Formula & Symmetry & Functional & Volume [Å³ per atom] \\
\hline
Au$_{4}$BrClRb$_{6}$ & I4/mmm, No. 139 & mBEEF & 36.6 \\